| compound | symmetry | functional | remark | heat of formation [eV atom⁻¹] |
|---|---|---|---|---|
| Y3Hf2ZrP6 | C2/m | PET-MAD-S 1.6 (machine-learned potential) | - | -1.65 |
| NaLiSn2Br6 | R3 | DFT-HSE06 | - | -1.20 |
| V6Mo3ZnRu2 | Immm | DFT-PBEsol | - | -0.17 |
| YScAgIn | F-43m | DFT-HSE06 | doubtful: it includes the strain energy of another functional's geometry | -0.47 |
| NbSn3S8 | P-3m1 | HSE06+D3(BJ) | - | -0.69 |
| RbHSe | P2_1/m | DFT-HSE06 | - | -0.78 |
| RuIn3 | P42/mnm | mBEEF | doubtful: it includes the strain energy of another functional's geometry | -0.24 |
| Hg4S3Te | R3m | DFT-HSE06 | - | -0.22 |